DFT results

Compound & Symmetry & Case & Method & Remark & Result \\
\hline
tetragonal BaSr$_{2}$Fe$_{2}$O$_{6}$ & I4/mmm & - & DFT (LDA) & not the ground state; doubtful: it includes the strain energy of another functional's geometry & E$_{form}$ -2.56 eV atom⁻¹ \\
tetragonal Zr$_{3}$Pd$_{2}$Zn & P4mm & substitutional gold on the palladium site (Au$_\text{Pd}$) (13-fold site), substituted fraction x = 1/8 & DFT-PBEsol & - & energy of substitution 0.28 eV \\
monoclinic Ge$_{7}$S$_{3}$Se$_{4}$ & Cm & neutral selenium-on-sulfur antisite defect (Se$_\text{S}$) (site 1 of 3), supercell size: 42 atoms, reference: pure elements & DFT-HSE06 & doubtful: it includes the strain energy of another functional's geometry & formation energy 0.03 eV \\
orthorhombic BaSrGa$_{4}$O$_{8}$ & Imm2 & neutral gallium vacancy defect (v$_\text{Ga}$), 28-atom simulation cell & DFT-r2SCAN & - & computed largest eigenvalue gap in the neighborhood of the Fermi level 2.680 eV; computed HOMO-LUMO energy gap ΔE$_{HL}$ 0.665 eV \\
tetragonal Y$_{2}$AgZn$_{4}$Al$_{3}$ & P$\bar{4}$m2 & neutral aluminum vacancy defect (v$_\text{Al}$) (4-fold site), supercell size: 30 atoms, reference: pure elements & DFT-r2SCAN & doubtful & formation energy 1.51 eV \\
SiO2 & C2/m & Fe substituting for Si (site 1 of 3), 1 in 12 & BEEF-vdW & - & net spin magnetization integrated over the cell 4 μB; largest atomic spin magnetic moment 3.085 μB \\
Mg3Pt7 & C2/m & - & EAM (force field) & - & volume per atom 15.9 Å3/atom \\
TiTaMo2 & Cmcm & (001) surface, 9.0 Å film & DFT-PBEsol & - & E$_{vac}$ − E$_{F}$ 4.65 eV \\
Fe6GeSi & P4/mmm & Mn substituting for Fe (next to 8 Fe and 4 Ge), 1 in 24 & PBEsol+DMFT & - & maximum PM-phase persistent d-shell moment 2.372 μB; largest unscreened (instantaneous) d-shell local moment 2.865 μB \\
trigonal Ti$_{2}$SnS$_{6}$ & P$\bar{3}$1m & - & r2SCAN+D3(BJ) & - & E$_{form}$ -1.18 eV atom⁻¹ \\
orthorhombic Ti$_{3}$Fe$_{5}$RuSi$_{3}$ & Imm2 & - & PET-OMat-S+D3(BJ) (machine-learned potential) & - & E$_{form}$ -0.81 eV atom⁻¹ \\
monoclinic LuZnPO & C2/m & - & DFT-PBEsol & - & m$_{e}$* 0.33 m0 \\
hexagonal BaSrAu$_{6}$Ga$_{4}$ & P6/mmm & - & WC & doubtful: it includes the strain energy of another functional's geometry & E$_{form}$ -0.49 eV atom⁻¹ \\
rhombohedral Sc$_{4}$Ir$_{3}$ & R$\bar{3}$m & substitutional titanium on the scandium site (Ti$_\text{Sc}$) (7-fold site), substituted fraction x = 1/16 & r2SCAN+SOC & - & mean density of states in a window of roughly ±0.4 eV centred on E$_{F}$ 0.494 states/eV per atom \\
orthorhombic La$_{4}$GeTe$_{3}$ & Cmmm & - & r2SCAN+SOC & - & mean density of states in a window of roughly ±0.4 eV centred on E$_{F}$ 0.450 states/eV per atom \\
Ag2WSe4 & - & V substituting for W in a sheet, 1 in 4 & r2SCAN+rVV10 & doubtful & net spin magnetization integrated over the cell 0.500 μB; largest atomic spin magnetic moment 0.050 μB \\